Calculated properties

## Ti6Al2P in P-62m, neutral Ti vacancy (13-fold site), 54-atom cell
r2SCAN results
density of states within about 0.4 eV of the Fermi energy: 0.870 states/eV per atom

## monoclinic ordered Zr0.5Ti0.5I2 in No. 8, free-standing 2D crystal, 3-layer-thick film
r2SCAN+D3(BJ) results
average nearest-neighbor distance ⟨dNN⟩: 2.857 Å
thickness d from the bottommost to the topmost atom: 18.99 Å
average interlayer distance d: 7.376 Å

## orthorhombic SnAu2Ba2 in No. 71, (010) face, thickness t = 12.8 Å
r2SCAN results
density of states within about 0.2 eV of the Fermi energy: 0.350 states/eV per atom

## tetragonal Y4Mg5Sr in No. 123
HSE06 results
density of states within about 0.4 eV of the Fermi energy: 0.793 states/eV per atom

## tetragonal PtIrLaSi2 in No. 129, (100) face, thickness t = 6.3 Å
N12-SX results
theoretical band gap: 0.00 eV

## MgCd4Se2Te3 in Cm, (010) surface, 4.5 Å film
r2SCAN+rVV10 results
remark: doubtful: it includes the strain energy of another functional's geometry
E_surf: 0.36 J m-2

## monoclinic In3NAsSb in No. 8, Vac_N[0], supercell of 36 atoms
HSE06 results
density of states within about 0.4 eV of the Fermi energy: 0.136 states/eV per atom

## tetragonal ordered Zr0.875Ti0.125N in No. 123, Vac_N[0] (site 3 of 4), supercell of 32 atoms
PBEsol results
density of states within about 0.4 eV of the Fermi energy: 0.357 states/eV per atom

## tetragonal AgAu4Mn in No. 123
SCAN+rVV10 results
remark: not the ground state
density of states within about 0.2 eV of the Fermi energy: 0.309 states/eV per atom
spin polarization ratio near the Fermi energy: -12.37 %
maximum local spin moment: 4.211 Bohr magnetons

## Ni4In6BiSb in Amm2
PBEsol results
heat of formation: -0.13 eV per atom

## HfTaNb4B8 in C2/m
LDA results
remark: doubtful: it includes the strain energy of another functional's geometry
E_mix (ref. HfNb2B4 and TaNb2B4, both Immm): -3.401 meV per atom

## W2TiMoS8 in P3m1, V substituting for Mo, 1 in 4
r2SCAN+D3(BJ) results
density of states within about 0.4 eV of the Fermi energy: 0.188 states/eV per atom